Calculated properties

Within PBE+U, Li4ZrTiO6 [C2] (remark: doubtful: it includes the strain energy of another functional's geometry) is found to have a ΔH_mix relative to Li2ZrO3 (C2/c) and Li2TiO3 (C2/c) of 4.119 meV atom⁻¹.